{"formula": "AgBO2 (silver metaborate)", "sg": "I-42d", "case": "(110)-oriented surface, t_film = 11.5 Å", "xc": "TASK", "CBM depth below vacuum [eV]": 3.07}
{"formula": "ordered In0.5Al0.5Sb(100) surface", "sg": "P-4m2", "case": "t_film = 20.2 Å", "xc": "PBEsol+D3", "CBM depth below vacuum [eV]": 3.84}
{"formula": "ordered Cs0.6Rb0.4I(100) surface", "sg": "C2/m", "case": "t_film = 7.6 Å", "xc": "PBEsol", "CBM depth below vacuum [eV]": 1.94}
{"formula": "ordered BaSe0.5Te0.5(11-20) surface", "sg": "R-3m", "case": "t_film = 14.3 Å", "xc": "HSE06", "CBM depth below vacuum [eV]": 2.13}
{"formula": "Tl2HSBr", "sg": "P21/m", "case": "(100) surface, 12.0 Å film", "xc": "r2SCAN", "CBM depth below vacuum [eV]": 2.76}
{"formula": "In3Ga2P2Sb3(11-20) surface", "sg": "R3m", "case": "t_film = 8.6 Å", "xc": "r2SCAN+D4", "CBM depth below vacuum [eV]": 3.87}
{"formula": "SrMgZn2F8(010) surface", "sg": "Cmmm", "case": "t_film = 7.0 Å", "xc": "vdW-DF3-opt1", "CBM depth below vacuum [eV]": 3.58}
{"formula": "Hg3SeTe2(010) surface", "sg": "Imm2", "case": "t_film = 6.8 Å", "xc": "PBEsol", "CBM depth below vacuum [eV]": 4.27}
{"formula": "ordered Sn0.5Ge0.5O2(110) surface", "sg": "I41md", "case": "t_film = 9.2 Å", "xc": "PBEsol", "CBM depth below vacuum [eV]": 6.29}
{"formula": "Mg3HfTi2N6(010) surface", "sg": "C2/m", "case": "t_film = 4.6 Å", "xc": "HSEsol", "CBM depth below vacuum [eV]": 3.54}
{"formula": "NbSe2Cl2", "sg": "P-1", "case": "2D slab, 1 monolayer", "xc": "vdW-DF3-opt1", "CBM depth below vacuum [eV]": 4.25}
{"formula": "Cs2TeCl4I2(101) surface", "sg": "I4/mmm", "case": "t_film = 6.3 Å", "xc": "HISS+SOC", "CBM depth below vacuum [eV]": 3.46}
{"formula": "Sr2SiF8(001) surface", "sg": "C2/m", "case": "t_film = 13.1 Å", "xc": "vdW-DF3-opt2", "CBM depth below vacuum [eV]": 1.36}
{"formula": "Bi2O2S (bismuth oxysulfide)", "sg": "Pnnm", "case": "(100)-oriented surface, t_film = 7.6 Å", "xc": "LDA", "CBM depth below vacuum [eV]": 3.77}
{"formula": "ordered In0.25Al0.75Sb(010) surface", "sg": "Cm", "case": "t_film = 8.9 Å", "xc": "r2SCAN", "CBM depth below vacuum [eV]": 3.99}
{"formula": "LiSnS2", "sg": "R-3m", "case": "(10-10) surface, 8.7 Å film", "xc": "PBEsol", "CBM depth below vacuum [eV]": 4.56}